Calculated properties

free-standing HfO2 slab (parent phase: tetragonal P42/nmc, orientation: (101), cation layers: 6), indexed on a 3.6 × 3.6 × 5.2 Å cell, bare, doped with 1 La for Hf and 1 F for O per 45 Å² cell, dopants in the middle layers; r2SCAN+rVV10 (remark: not checked against measurements; the doped film is only metastable); d_min(La–F) 3.87 angstrom; mean Δ(bond vector) far from dopants 0.14 angstrom